Al4Mo2Sc (I4/mmm, No. 139), neutral Va_Mo, 28-atom simulation cell; vdW-DF3-opt2; density of states within about 0.4 eV of the Fermi level 0.496 states/eV per atom
ScMgSe2 (P-3m1, No. 164), neutral Se_i, 36-atom simulation cell; LDA; density of states within about 0.4 eV of the Fermi level 0.287 states/eV per atom
Zr4MgN5 (I4/m, No. 87), C_N (next to 2 Mg and 4 Zr), 1 in every 15 substituted; LAK; density of states within about 0.4 eV of the Fermi level 0.216 states/eV per atom
Bi2Sr4Sb (I-42d, No. 122), neutral Va_Sb, 28-atom simulation cell; TM; density of states within about 0.4 eV of the Fermi level 0.450 states/eV per atom
CaMg14Hf (P4/mmm), neutral Mg vacancy (site 5 of 5), 32-atom cell; mTASK; density of states within about 0.4 eV of the Fermi level 0.450 states/eV per atom
Pd3Mg4 (R-3, No. 148), neutral Va_Pd, 28-atom simulation cell; r2SCAN (remark: doubtful); density of states within about 0.4 eV of the Fermi level 0.370 states/eV per atom
GaNi2Ca2C (Immm, No. 71); r2SCAN; density of states within about 0.4 eV of the Fermi level 0.401 states/eV per atom
Fe11Si5 (Pm-3m); OFR2; density of states within about 0.4 eV of the Fermi level 0.770 states/eV per atom; spin polarisation near the Fermi level 40.38 %; largest spin moment on one atom 2.618 μB
orthorhombic CoSe2 (Pnnm, No. 58), Mg_Co, 1 in every 8 substituted; LDA; density of states within about 0.4 eV of the Fermi level 0.647 states/eV per atom
Sn2AuPd8 (Immm, No. 71); LDA; density of states within about 0.4 eV of the Fermi level 0.455 states/eV per atom
Mo3TiGe7Si (Pm, No. 6); HSE06; density of states within about 0.4 eV of the Fermi level 0.303 states/eV per atom
Ag8Pt15IrZr8 (I-4m2, No. 119); WC; density of states within about 0.4 eV of the Fermi level 0.371 states/eV per atom
Zr7C2N5 (P-1, No. 2), neutral H_i, 28-atom simulation cell; r²SCAN+SOC; density of states within about 0.4 eV of the Fermi level 0.280 states/eV per atom
TaSi2 (P3212, No. 153), Ru_Si, 1 in every 18 substituted; HISS; density of states within about 0.4 eV of the Fermi level 0.278 states/eV per atom
InAuY (P31m, No. 157), neutral Au_In, 27-atom simulation cell; LDA; density of states within about 0.4 eV of the Fermi level 0.506 states/eV per atom
Fe2Ca2P2CN (Imma, No. 74); rev-vdW-DF2; density of states within about 0.4 eV of the Fermi level 0.505 states/eV per atom; spin polarisation near the Fermi level -30.33 %; largest spin moment on one atom 1.219 μB